Simulation summary

| crystal | symmetry | case | theory | volume [Å³/atom] |
|---|---|---|---|---|
| AgPdK5O2 | P4/mmm, no. 123 | ε_[001] = +2%, uniaxial | HSE06 | 30.0 |
| AgRu5Nb4 | C2/m, no. 12 | - | PBEsol | 15.4 |